Computed values

According to HISS, a Ga vacancy near the interface of SiO2 on the polar faces of GaN (0.6 Å into the GaN from interface 1, the Ga face, (0001), of GaN against SiO2, at a site bonded to 3 N + 1 O, Fermi level at the VBM of GaN, against α-Ga) (remark: one site in one model; a nearby site is lower; a lower state of another sort isn't counted; includes a wider rearrangement of the stack; a hybrid's energy for a metal is a doubtful reference; not checked against measurements) has a formation energy (charge -1) of 9.55 eV and a formation energy (charge -3) of 15.58 eV.
According to RPBE//rev-vdW-DF2, RhCp adsorbed on Rh(100) (remark: the same calculation in rev-vdW-DF2 missed its lab check) has a formation energy (against Rh(s), CH4(g) and H2(g)) of 5.62 eV.